DFT results

Ti2SnO6 in P-31m, (10-10) surface, 13.0 Å film by rigid-ion Morse (force field) → E_surf 2.04 J m⁻²
Sr4Sb2N in I4/mmm, (100) surface, 12.6 Å film by HSE06 (remark: doubtful: it includes the strain energy of another functional's geometry) → E_surf 0.62 J m⁻²
CaRuRhC2 in I-4m2, (100) surface, 7.4 Å film by r2SCAN → E_surf 1.43 J m⁻²
ScZrZn2 in Fm-3m, (110) surface, 11.6 Å film by r²SCAN+SOC → E_surf 1.56 J m⁻²
Ta2W3Mo4 in P-3m1, (11-20) surface, 4.5 Å film by HSE06 (remark: doubtful: it includes the strain energy of another functional's geometry) → E_surf 3.28 J m⁻²
La3CSb in P63/mmc, (10-10) surface, 18.1 Å film by r²SCAN+SOC → E_surf 0.58 J m⁻²
TiV2 in P63/mmc, (10-10) surface, 8.7 Å film by PET-OMAD-S (machine-learned potential) → E_surf 2.15 J m⁻²
V7Ru in I4/mmm, (100) surface, 8.4 Å film by PET-OMat-S (machine-learned potential) → E_surf 2.61 J m⁻²